DFT results

Within transition-state theory with Eckart tunneling on ωB97M-V//ωB97X-D3(BJ), the protolytic elimination of CH4 from Ti(CH3)Cl3 + N2H4 to form Ti(NH2NH)Cl3 in the gas phase (remark: this method missed its lab check on rates) is found to have a log10(k∞/cm³ molecule⁻¹ s⁻¹) at 100 °C of -19.2, a log10(k∞/cm³ molecule⁻¹ s⁻¹) at 200 °C of -18.4, a log10(k∞/cm³ molecule⁻¹ s⁻¹) at 300 °C of -17.8 and a log10(k∞/cm³ molecule⁻¹ s⁻¹) at 400 °C of -17.4. Within transition-state theory with Eckart tunneling on PW6B95-D3(BJ)//ωB97X-D3(BJ), the protonolysis reaction WCl6 + CH3C(O)OH → W(CH3C(O)O)Cl5 + HCl in the gas phase (remark: the same calculation in ωB97M-V missed its lab check on rates; part of the path wasn't followed, so the barrier may be higher) is found to have a log10(k∞/cm³ molecule⁻¹ s⁻¹) at 100 °C of -26.4, a log10(k∞/cm³ molecule⁻¹ s⁻¹) at 200 °C of -23.9, a log10(k∞/cm³ molecule⁻¹ s⁻¹) at 300 °C of -22.2 and a log10(k∞/cm³ molecule⁻¹ s⁻¹) at 400 °C of -21.0. Within transition-state theory with Eckart tunneling on r²SCAN-D4//ωB97X-D3(BJ), the protolytic elimination of CH4 from SiF2(CH3)2 + HF to form SiF3CH3 in the gas phase (remark: the same calculation in ωB97M-V missed its lab check on rates) is found to have a log10(k∞/cm³ molecule⁻¹ s⁻¹) at 100 °C of -29.5, a log10(k∞/cm³ molecule⁻¹ s⁻¹) at 200 °C of -26.1, a log10(k∞/cm³ molecule⁻¹ s⁻¹) at 300 °C of -23.8 and a log10(k∞/cm³ molecule⁻¹ s⁻¹) at 400 °C of -22.2. Within transition-state theory with Eckart tunneling on ωB97M-V//ωB97X-D3(BJ), the gas-phase protolysis MoH2(EtCp)2 + HCOOH → MoH2(EtCp)(HCOO) + EtCpH (EtCpH: 1-ethylcyclopentadiene) (remark: this method missed its lab check on rates) is found to have a log10(k∞/cm³ molecule⁻¹ s⁻¹) at 100 °C of -35.1, a log10(k∞/cm³ molecule⁻¹ s⁻¹) at 200 °C of -30.9, a log10(k∞/cm³ molecule⁻¹ s⁻¹) at 300 °C of -28.1 and a log10(k∞/cm³ molecule⁻¹ s⁻¹) at 400 °C of -26.2. Within transition-state theory with Eckart tunneling on PW6B95-D3(BJ)//ωB97X-D3(BJ), the gas-phase protolysis WOCl4 + CH3CH2OH → WO(CH3CH2O)Cl3 + HCl (remark: the same calculation in ωB97M-V missed its lab check on rates; overstated, as the saddle lies below the reactants) is found to have a log10(k∞/cm³ molecule⁻¹ s⁻¹) at 100 °C of -14.5, a log10(k∞/cm³ molecule⁻¹ s⁻¹) at 200 °C of -14.5, a log10(k∞/cm³ molecule⁻¹ s⁻¹) at 300 °C of -14.5 and a log10(k∞/cm³ molecule⁻¹ s⁻¹) at 400 °C of -14.5. the gas-phase silylation Ru(acac)2(CO)2 + SiH2Cl2 → Ru(SiHCl2)(acac)(CO)2 + Hacac (Hacac: acetylacetone (enol), acac: acetylacetonate) was studied in transition-state theory with Eckart tunneling on PW6B95-D3(BJ)//ωB97X-D3(BJ) (remark: not checked against measurements; part of the path wasn't followed, so the barrier may be higher), where its log10(k∞/cm³ molecule⁻¹ s⁻¹) at 100 °C equals -27.4, its log10(k∞/cm³ molecule⁻¹ s⁻¹) at 200 °C equals -24.9, its log10(k∞/cm³ molecule⁻¹ s⁻¹) at 300 °C equals -23.2 and its log10(k∞/cm³ molecule⁻¹ s⁻¹) at 400 °C equals -22.0. the gas-phase protolysis PtCl2(CO)2 + (CH3)2NNH2 → Pt(CH3N(CH3)NH)Cl(CO)2 + HCl was studied in transition-state theory with Eckart tunneling on r²SCAN-D4//ωB97X-D3(BJ) (remark: the same calculation in ωB97M-V missed its lab check on rates), where its log10(k∞/cm³ molecule⁻¹ s⁻¹) at 100 °C equals -31.5, its log10(k∞/cm³ molecule⁻¹ s⁻¹) at 200 °C equals -28.2, its log10(k∞/cm³ molecule⁻¹ s⁻¹) at 300 °C equals -26.0 and its log10(k∞/cm³ molecule⁻¹ s⁻¹) at 400 °C equals -24.4. the gas-phase oxidative addition Pt(CH2CHCH2)2 + SiH4 → PtH(CH2CHCH2)2(SiH3) was studied in transition-state theory with Eckart tunneling on PW6B95-D3(BJ)//ωB97X-D3(BJ) (remark: the same calculation in ωB97M-V missed its lab check on rates; may be far slower at low pressure), where its log10(k∞/cm³ molecule⁻¹ s⁻¹) at 100 °C equals -18.5, its log10(k∞/cm³ molecule⁻¹ s⁻¹) at 200 °C equals -17.3, its log10(k∞/cm³ molecule⁻¹ s⁻¹) at 300 °C equals -16.5 and its log10(k∞/cm³ molecule⁻¹ s⁻¹) at 400 °C equals -15.9.